DFT results

rhombohedral ordered Ga₀.₅Al₀.₅ (space group R3̄m), -3% biaxial strain in the (0001) plane
functional: PBEsol
mean density of states in a window of roughly ±0.2 eV centred on E_F: 0.391 states/eV per atom

NaGdGa6 (space group P4/mmm), -4.5% biaxial strain in the (110) plane
functional: PBE
mean density of states in a window of roughly ±0.2 eV centred on E_F: 0.452 states/eV per atom
spin polarization ratio near the Fermi energy: -7.07 %
highest spin moment of any atom: 6.794 Bohr magnetons
strain energy per atom: 24.87 meV atom⁻¹
average in-plane stress (tensile positive): -4.771 GPa

tetragonal MoPdGe (space group P4/nmm)
functional: rev-vdW-DF2
mean density of states in a window of roughly ±0.2 eV centred on E_F: 0.639 states/eV per atom

tetragonal PtPb₄ (space group P4/nbm), at 1.5 GPa
functional: SCAN
remark: doubtful: the k-mesh, or the interpolation on it, may be too coarse
mean density of states in a window of roughly ±0.2 eV centred on E_F: 0.445 states/eV per atom

rhombohedral In₄AuSb₅ (space group R3m), on the lattice of In4GaSb5
functional: r2SCAN
mean density of states in a window of roughly ±0.2 eV centred on E_F: 0.412 states/eV per atom

Ge5Sn (space group I-4m2), -0.75% uniaxial strain along [001]
functional: LDA
mean density of states in a window of roughly ±0.2 eV centred on E_F: 0.045 states/eV per atom
strain energy per atom: 0.334 meV atom⁻¹
uniaxial tensile stress (negative in compression): -0.577 GPa

rhombohedral CuNiSeTe (space group R3m), at 8 GPa
functional: AM05
mean density of states in a window of roughly ±0.2 eV centred on E_F: 0.584 states/eV per atom
average electron speed at the Fermi level: 5.751 10⁵ m/s

TiCo2Hg (space group Fm-3m), on the lattice of TiCo2Sn
functional: PBE
remark: doubtful
mean density of states in a window of roughly ±0.2 eV centred on E_F: 0.420 states/eV per atom

trigonal SnPtSe₄ (space group P3̄m1), on the lattice of SnPtS4
functional: PBE+D3(BJ)
mean density of states in a window of roughly ±0.2 eV centred on E_F: 0.204 states/eV per atom
G_H: 30.14 GPa
VRH Young's modulus: 81.11 GPa
c11: 180.9 GPa
c12: 78.40 GPa
c13: 63.76 GPa

monoclinic TiMoAl₆ (space group C2/m)
functional: PBEsol
mean density of states in a window of roughly ±0.2 eV centred on E_F: 0.249 states/eV per atom

rock-salt AlSb (space group Fm3̄m)
functional: r2SCAN+D3(BJ)
mean density of states in a window of roughly ±0.2 eV centred on E_F: 0.547 states/eV per atom
average electron speed at the Fermi level: 8.667 10⁵ m/s

hexagonal NbWS₂Se₂ (space group P6̄m2), +2% biaxial strain in the (0001) plane
functional: GFN1-xTB (tight binding)
mean density of states in a window of roughly ±0.2 eV centred on E_F: 0.844 states/eV per atom
strain energy per atom: 7.518 meV atom⁻¹
average in-plane stress (tensile positive): 3.264 GPa

PdPt2Ni (space group Pmmm), on the lattice of CoPt2Ni
functional: PBEsol
mean density of states in a window of roughly ±0.2 eV centred on E_F: 1.639 states/eV per atom
average electron speed at the Fermi level: 2.717 10⁵ m/s
spin polarization ratio near the Fermi energy: -25.02 %
highest spin moment of any atom: 0.628 Bohr magnetons

CaFeSn2O6 (space group Amm2), at 8 GPa
functional: PBE
mean density of states in a window of roughly ±0.2 eV centred on E_F: 0.434 states/eV per atom
spin polarization ratio near the Fermi energy: -98.37 %
highest spin moment of any atom: 3.536 Bohr magnetons

orthorhombic Cu₂MnSn (space group Cmcm), -2.25% biaxial strain in the (100) plane
functional: optB88-vdW
mean density of states in a window of roughly ±0.2 eV centred on E_F: 0.509 states/eV per atom
spin polarization ratio near the Fermi energy: -28.66 %
highest spin moment of any atom: 3.349 Bohr magnetons
measured: unstrained Cu2MnSn (Heusler, Fm-3m): ordered moment = 4.1 μB (for Mn)

hexagonal Be₂TaVP₂ (space group P6̄m2)
functional: LDA
mean density of states in a window of roughly ±0.2 eV centred on E_F: 0.806 states/eV per atom
spin polarization ratio near the Fermi energy: 8.84 %
highest spin moment of any atom: 0.159 Bohr magnetons